First-principles data

[HSE06-D3(BJ)//r2SCAN+rVV10] a-SiO2 with a free-OH surface coverage of 1.4 groups/nm², etch step (*O)2SiF2 + HF(g) → (*O)SiF3 + *OH (HF breaking the Si-O back bond, with a neighbouring group of the surface as the proton's relay; once the site has reacted with 1 HF), attack on the 1.60 Å bond of the Si with pre-reaction bonds to F (1.58, 1.58 Å) and O (1.59, 1.60 Å), in a cell of 1.45 nm² (remark: one patch of a glass that a learned potential made; one site of one small amorphous model; the surface is metastable, as it has a lower form): calculated electronic band gap of the thin slab prior to the step, with surface states included = 7.01 eV, E_HOMO (slab, before reaction, vs. vacuum) = -9.08 eV, energy of the lowest unoccupied state of the initial slab, referenced to vacuum = -2.07 eV
[HSE06-D3(BJ)//r2SCAN+rVV10] Si(001) 2x1 (rest of the surface covered with Cl), reaction Br* + H* → HBr(g) (recombinative desorption) at the two atoms of one dimer (Si-Br and Si-H), in-plane supercell area of 2.36 nm² (remark: its k-points omit Γ, so the gap may be too wide; the saddle may be that of another motion): calculated HOMO–LUMO gap of the thin slab at the TS (including surface states) = 1.86 eV
[HSE06-D3(BJ)//r2SCAN+rVV10] amorphous Si3N4 with 4.3 F and 4.3 NH per nm², etch step (*N)SiF3 + HF(g) → *NH + SiF4(g) (HF breaking the last Si-N back bond; once the site has reacted with 2 HF), at the Si that starts bonded to F at 1.57, F at 1.58, F at 1.58 and N at 1.67 Å, whose 1.67 Å bond breaks, 1.16 nm² cell (remark: its edge-sharing tetrahedra may be unusually reactive; one patch of a glass that a learned potential made; one site of one small amorphous model; the surface is metastable, as it has a lower form): calculated thin-slab band gap including surface states after the reaction step and removal of any gaseous product = 5.07 eV, vacuum-aligned highest occupied level of the product slab, free of gaseous products = -6.40 eV, lowest unoccupied eigenvalue of the reacted slab, referenced to the vacuum level, with no gas-phase products present = -1.34 eV
[HSE06-D3(BJ)//r2SCAN+rVV10] H-terminated 4H-SiC(0001) (one H per surface Si atom), etch step (*C)3SiH + HF(g) + H2O(g) → (*C)3SiF + H2(g) + H2O(g) (HF replacing H, with H2O as the proton's relay), simulation cell of 0.98 nm² (remark: on the hexagonally stacked one of this polytype's two terraces): calculated electronic band gap of the thin slab prior to the step, with surface states included = 3.44 eV, E_HOMO (slab, before reaction, vs. vacuum) = -6.51 eV, energy of the lowest unoccupied state of the initial slab, referenced to vacuum = -3.07 eV, calculated HOMO–LUMO gap of the thin slab at the transition state, including surface states = 3.40 eV, calculated thin-slab band gap including surface states after the reaction step and removal of any gaseous product = 3.42 eV, vacuum-aligned highest occupied level of the product slab, free of gaseous products = -6.71 eV
[r2SCAN+rVV10] (2×1) Ge(100) with one hydrogen atom chemisorbed on each atom of the surface dimers, etch step (*Ge)GeF3 + HF(g) + HF(g) → *GeH + GeF4(g) + HF(g) (HF breaking the last Ge-Ge back bond, with a second HF as the proton's relay; once the site has reacted with 2 HF), simulation cell of 1.28 nm² (remark: its k-points omit Γ, so the gap may be too wide; other bonds change too; the saddle covers only part of the step): calculated HOMO–LUMO gap of the thin slab at the transition state, including surface states = 1.43 eV
[HSE06-D3(BJ)//r2SCAN+rVV10] a-Si2N2O (1.7 NH2 nm⁻², 3.4 OH nm⁻², 3.4 NH nm⁻²), etch step (*NH)2(*O)Si(OH) + HF(g) → (*NH)2(*O)SiF + H2O(g) (HF replacing OH, with a neighbouring group of the surface as the proton's relay), attack on the 1.62 Å bond of the Si with pre-reaction bonds to O (1.62, 1.66 Å) and N (1.70, 1.73 Å), in a cell of 1.18 nm² (remark: its edge-sharing tetrahedra may be unusually reactive; one patch of a glass that a learned potential made; one site of one small amorphous model; the surface is metastable, as it has a lower form): calculated thin-slab band gap including surface states after the reaction step and removal of any gaseous product = 5.19 eV, vacuum-aligned highest occupied level of the product slab, free of gaseous products = -6.20 eV, lowest unoccupied eigenvalue of the reacted slab, referenced to the vacuum level, with no gas-phase products present = -1.01 eV
[HSE06-D3(BJ)//r2SCAN+rVV10] bare AlN(10-10), etch step CH3F(g) → CH3 (on 1 N) + F (on 1 Al) (CH3F breaking its C-F bond), 0.93 nm² cell: calculated electronic band gap of the thin slab prior to the step, with surface states included = 3.89 eV, E_HOMO (slab, before reaction, vs. vacuum) = -6.34 eV, energy of the lowest unoccupied state of the initial slab, referenced to vacuum = -2.45 eV, calculated HOMO–LUMO gap of the thin slab at the transition state, including surface states = 2.40 eV, calculated HOMO–LUMO gap of the thin slab with the reaction products adsorbed, including surface states = 3.78 eV
[HSE06-D3(BJ)//r2SCAN+rVV10] hydroxylated monoclinic HfO2(-111), with 2.3 terminal OH and 2.3 bridging OH per nm², reaction O-H* + AlMe2(OiPr) → O-AlMe(OiPr)* + CH4 (first ligand exchange), in-plane supercell area of 1.31 nm²: calculated thin-slab band gap with surface states for the starting surface = 5.93 eV, pre-reaction HOMO level of the slab relative to E_vac = -7.75 eV, E_LUMO of the slab vs. vacuum (before the step) = -1.82 eV, calculated HOMO–LUMO gap of the thin slab at the TS (including surface states) = 4.89 eV, calculated thin-slab band gap including surface states after the reaction and removal of any gaseous product = 5.80 eV, vacuum-aligned highest occupied eigenvalue of the slab in the final state without any gas-phase product = -7.37 eV
[HSE06-D3(BJ)//r2SCAN+rVV10] hydroxylated monoclinic ZrO2(-111), with 2.3 terminal OH, 2.3 bridging OH and 2.3 H2O per nm², etch step *Zr + *OH + HBr(g) → *Zr-Br + H2O(g) (HBr turning OH into H2O), simulation cell of 1.33 nm²: calculated electronic band gap of the thin slab prior to the step, with surface states included = 5.58 eV, E_HOMO (slab, before reaction, vs. vacuum) = -7.37 eV, energy of the lowest unoccupied state of the initial slab, referenced to vacuum = -1.79 eV, calculated thin-slab band gap including surface states after the reaction step and removal of any gaseous product = 5.05 eV, vacuum-aligned highest occupied level of the product slab, free of gaseous products = -7.14 eV, lowest unoccupied eigenvalue of the reacted slab, referenced to the vacuum level, with no gas-phase products present = -2.10 eV